Calculated properties

Crystal & Space group & System & Functional & Work function φ [eV] \\
\hline
Au3Sc & No. 59 & (001) surface plane, outermost layer 2 Au, subsurface ScAu & r²SCAN & 4.45 \\
SrCu2GeSi & I4mm & (101) surface, ending in Sr over Cu and Si & r²SCAN & 1.82 \\
Y6Ru2In & Immm & (101) surface, ending in Ru over Y & r²SCAN & 3.36 \\
sigma-phase AlTa2 & - & (110) surface plane, outermost layer TaAl2, subsurface Ta2Al2 & r²SCAN & 4.34 \\
Mn3NSn antiperovskite & - & (110) surface plane, outermost layer 2 Mn, subsurface MnSnN & r²SCAN & 3.94 \\
BaCa14Mg & No. 38 & (100) surface plane, outermost layer BaCa2Mg, subsurface Ca & r²SCAN & 2.79 \\
quaternary Heusler CoCrFeGa & - & (110) surface plane, outermost layer CoCrFeGa, subsurface CoCrFeGa & r²SCAN & 4.71 \\
BiLu2O2 & No. 139 & (001) surface plane, outermost layer Lu, subsurface 2 O & r²SCAN & 4.12 \\
Al5La2Pd3 & No. 72 & (110) surface plane, outermost layer half a plane of La, subsurface Pd & r²SCAN & 3.57 \\
Ga3Pt2 & No. 164 & (0001) surface plane, outermost layer Ga, subsurface Pt & r²SCAN & 4.46 \\
Co2P & No. 62 & (101) surface plane, outermost layer CoP, subsurface Co & r²SCAN & 4.70 \\
L21 HfNi2Sn & - & (100) surface plane, outermost layer half a plane of Ni, subsurface HfSn & r²SCAN & 4.28 \\
CuGe2Pr & No. 63 & (131) surface plane, outermost layer Cu, subsurface Ge & r²SCAN & 3.94 \\
L12 ScPd3 & Pm-3m & (100) surface, ending in 2 Pd over ScPd & r²SCAN & 4.77 \\
Co2ZrAl & Fm-3m & (100) surface, ending in half a plane of Co over ZrAl & r²SCAN & 4.12 \\
Ga4PdSr2Zn3 & No. 115 & (001) surface plane, outermost layer Ga, subsurface PdZn & r²SCAN & 4.30 \\